First-principles data

Calculations on LiIBr₂ (space group #194) with rev-vdW-DF2 yield a formation energy of -1.06 eV/atom.